Task: estimate the r2SCAN result for Cl2 Li5 N1 [Immm].
Answer: electronic permittivity by r2SCAN 3.19

Task: estimate the r2SCAN result for Be1 Cs1 Li1 Te2 [Cmme].
Answer: electronic permittivity by r2SCAN 4.88

Q: What does r2SCAN give for Al1 Br6 Cs2 Rb1 [Fm-3m]?
A: The electronic permittivity by r2SCAN is 2.85.

Q: What does r2SCAN give for P2TeO7 [Cc]?
A: The electronic permittivity by r2SCAN is 3.28.

Q: What does r2SCAN give for Li1 Lu1 O8 W2 [P2/c]?
A: The electronic permittivity by r2SCAN is 4.16.

Q: What does r2SCAN give for Mg4TeSe2S [I-42m]?
A: The electronic permittivity by r2SCAN is 4.38.

Q: What does r2SCAN give for F3 K1 Pb1 [R3c]?
A: The electronic permittivity by r2SCAN is 2.52.

Q: What does r2SCAN give for Cs3 F6 Sb1 [R3]?
A: The electronic permittivity by r2SCAN is 2.36.

Q: What does r2SCAN give for Al1 Be2 Cu1 Se4 [Pc]?
A: The electronic permittivity by r2SCAN is 6.18.

Task: estimate the r2SCAN result for Lu2 Mo3 O12 [C2/c].
Answer: electronic permittivity by r2SCAN 4.26

Q: What does r2SCAN give for Al1 O6 Ta1 Yb2 [Fm-3m]?
A: The electronic permittivity by r2SCAN is 7.35.

Q: What does r2SCAN give for C4 Mg1 Na2 [P42/nmc]?
A: The electronic permittivity by r2SCAN is 2.75.

Q: What does r2SCAN give for AgSbO3 [Fd-3m]?
A: The electronic permittivity by r2SCAN is 4.25.

Q: What does r2SCAN give for Ga2 In1 Lu1 O6 [P-3m1]?
A: The electronic permittivity by r2SCAN is 4.05.

Task: estimate the r2SCAN result for Ga1 O5 Sc1 Sr2 [Ima2].
Answer: electronic permittivity by r2SCAN 3.65

Q: What does r2SCAN give for KNaC2 [P213]?
A: The electronic permittivity by r2SCAN is 2.48.

Task: estimate the r2SCAN result for KNbO3 [P4mm].
Answer: electronic permittivity by r2SCAN 5.04
In experiments on KNbO3 (Amm2), the electronic permittivity is 4.5 (single crystal, at 1060 nm, square of refractive index at 1.06 um).

Q: What does r2SCAN give for NaBaAs [P63/mmc]?
A: The electronic permittivity by r2SCAN is 8.15.

Task: estimate the r2SCAN result for Al2 S4 Zn1 [I-42m].
Answer: electronic permittivity by r2SCAN 4.75

Task: estimate the r2SCAN result for Ba1 Cu2 F8 [I422].
Answer: electronic permittivity by r2SCAN 2.41

Q: What does r2SCAN give for B4O5F2 [Pnma]?
A: The electronic permittivity by r2SCAN is 2.43.

Q: What does r2SCAN give for S2 Te1 [C2]?
A: The electronic permittivity by r2SCAN is 9.29.

Task: estimate the r2SCAN result for Rb2CaMgI6 [Fm-3m].
Answer: electronic permittivity by r2SCAN 3.39

Q: What does r2SCAN give for LuBi2O4Br [P4/mmm]?
A: The electronic permittivity by r2SCAN is 5.52.

Task: estimate the r2SCAN result for HfTiN2Cl2 [P21/m].
Answer: electronic permittivity by r2SCAN 5.69

Q: What does r2SCAN give for Mg4 N5 Re1 [I4]?
A: The electronic permittivity by r2SCAN is 8.44.

Q: What does r2SCAN give for O4 Si1 Th1 [I41/a]?
A: The electronic permittivity by r2SCAN is 3.87.

Task: estimate the r2SCAN result for NaH2PO4 [Fdd2].
Answer: electronic permittivity by r2SCAN 2.28

Task: estimate the r2SCAN result for Li2 Mg1 O4 Si1 [I-4].
Answer: electronic permittivity by r2SCAN 2.60

Q: What does r2SCAN give for Al1 Li1 O4 Si1 [Pc]?
A: The electronic permittivity by r2SCAN is 2.44.

Q: What does r2SCAN give for Cs2TlGaH4 [Amm2]?
A: The electronic permittivity by r2SCAN is 7.00.

Task: estimate the r2SCAN result for Ca2SiP4 [I-42d].
Answer: electronic permittivity by r2SCAN 8.89